Simulation summary

We ran r²SCAN on LiMg3Mn2H12 in P-4m2 and found that its formation energy is -0.18 eV/atom.
We ran BEEF-vdW on 2H-LiTaS2 and found that its formation energy is -1.28 eV/atom.
When KMnF4 in P2/c is calculated with r²SCAN+rVV10, the formation energy is -2.98 eV/atom.
When ThTe2Se in Pmmn (spin-unpolarized) is calculated with r²SCAN, the formation energy is -1.35 eV/atom.